First-principles data

We ran DFT-LDA on HfNb2Cu [P4/mmm] (remark: without LO-TO splitting) and found that its maximum zone-center phonon frequency (no LO-TO splitting) is 226 cm-1. When IrCuO4 [Cmmm] is calculated with HSE12s, the net magnetic moment μ is 0.33 μ_B/atom. We ran r2SCAN meta-GGA on Pb2Hg2SSe3 [P3m1] and found that its cell volume per atom is 33.2 Å³ per atom. We ran HSE06 hybrid DFT on AsCa2PPbSn [P4mm, no. 99] ((001) plane strained biaxially by +3%, remaining dimensions unchanged) and found that its theoretical E_g is 0.00 eV.